First-principles data

[r2SCAN meta-GGA] HfZr5In6 [Immm], (001) surface, 13.2 Å film: electronic DOS in a window of about ±0.2 eV centered on the Fermi energy = 0.711 states/eV per atom
[r2SCAN-L] ZrCu7Al5 [Cm], neutral Al vacancy (next to 4 Al, 6 Cu and 2 Zr), 26-atom cell, from the pure elements (remark: doubtful: it includes the strain energy of another functional's geometry): formation energy E_f = 2.2 eV